Computed values

r²SCAN+rVV10 predicts that Cd_Fe in CuFeI4 (C2) (on 1 of 6 sublattice sites) has a total magnetization of the cell of 4.063 μ_B and a maximum local spin moment of 3.714 μ_B.